Simulation summary

When a Co dopant on an Al site (CoAl) in w-aluminum nitride (charge -1, spin 3/2, about C3v symmetry, nucleus: Al with 4 N at 1.89 Å, 4.99 Å from the atom with the most spin) is calculated with HSE06 (remark: the isotropic part lacks core polarization), the ²⁷Al isotropic hyperfine coupling constant is 1.03 MHz and the ²⁷Al anisotropic hyperfine constant b (A∥ = a + 2b) is 0.25 MHz.